DD-RSH-CAM gives F on the Se site in cristobalite-like germanium diselenide in I4̄2d a distance from the F atom to its nearest neighbour, Ge (charge +1) of 1.98 Å, a displacement of the F atom from the lattice site (charge +1) of 0.99 Å, a distance from the F atom to its nearest neighbour, Ge (charge 0) of 1.73 Å, a displacement of the F atom from the lattice site (charge 0) of 0.90 Å, a distance from the F atom to its nearest neighbour, Ge (charge -1) of 1.72 Å and a displacement of the F atom from the lattice site (charge -1) of 1.11 Å.

r2SCAN gives interstitial F in rutile GeO2 in P42/mnm (remark: the guest may have taken a host atom's site; this charge state isn't settled) a distance from the F atom to its nearest neighbour, Ge (charge +2) of 2.01 Å.

r2SCAN predicts that a F interstitial defect in diamond-cubic germanium has a distance from the F atom to its nearest neighbour, Ge (charge +1) of 1.92 Å.

HSE06 gives F on the Se site in Ge₄SSe₃ in P1̄ (atomically ordered alloy, substitution at the 2i Wyckoff site, 3 neighbouring Ge atoms, average site–Ge distance 2.57 Å) a distance from the F atom to its nearest neighbour, Ge (charge +1) of 1.83 Å, a displacement of the F atom from the lattice site (charge +1) of 0.62 Å, a distance from the F atom to its nearest neighbour, Ge (charge -1) of 1.82 Å and a displacement of the F atom from the lattice site (charge -1) of 1.04 Å.